First-principles data

| crystal | space group | theory | mean Bader basin volume V_Bader of In [Å3] | mean Bader basin volume V_Bader of Sn [Å3] | mean Bader basin volume V_Bader of I [Å3] |
|---|---|---|---|---|---|
| In3SnI5 | #15 | r2SCAN+rVV10 | 29.0 | 26.2 | 44.6 |